Computed values

formula & symmetry & system & theory & remark & net magnetic moment μ [μB per atom] & experiment \\
\hline
Fe$_{2}$Pt$_{3}$ & I4/mmm, no. 139 & - & PBE & - & 1.37 & - \\
Rb$_{2}$NiO$_{2}$ & I4/mmm, no. 139 & - & PBE & - & 0.40 & - \\
Nb$_{2}$WCrN$_{4}$ & Amm2, no. 38 & - & PBE & - & 0.19 & - \\
L12 Pt3Ni & Pm-3m & - & rSCAN & doubtful & 0.43 & - \\
CrVO$_{3}$ & R3c, no. 161 & - & PBE & - & 0.20 & - \\
ordered CoGe$_{0.4}$Si$_{0.6}$ & P4/mmm, no. 123 & - & PBE & - & 0.27 & - \\
Ba$_{2}$RuPbO$_{6}$ & P4/mmm, no. 123 & under uniaxial strain of +2.4% in the [100] direction & PBE & - & 0.28 & - \\
CoCuAl & Pm, no. 6 & - & PBE & - & 0.20 & - \\
RuPtMn$_{2}$ & F$\bar{4}$3m, no. 216 & in the FePtMn$_{2}$ lattice & AM05 & doubtful & 1.07 & - \\
KCaCrF6 & P321 & - & r²SCAN & - & 0.33 & - \\
AgNi & P4/mmm, no. 123 & - & PBEsol & - & 0.14 & - \\
FeNi & Pm$\bar{3}$m, no. 221 & in the FePd lattice & PBE & - & 1.87 & unstrained Fe0.5Ni0.5 (alloy, Fm-3m): saturation moment per atom = 1.56 μB (single crystal, 300 K, disordered, volume magnetization) \\
CaCu5-type LaNi$_{5}$ & - & biaxial ε$_{∥}$ = +1%, (0001) plane & PBE & - & 0.15 & - \\
ordered Ta$_{0.5}$Nb$_{0.5}$Co$_{2}$ & P$\bar{6}$m2, no. 187 & - & r²SCAN & doubtful & 0.79 & - \\
MoFeSn & P63/mmc & - & PBEsol & - & 0.00 & - \\
MnFePdNi5 & P4/mmm & -2.25% biaxial strain in the (001) plane & PBEsol & - & 1.17 & - \\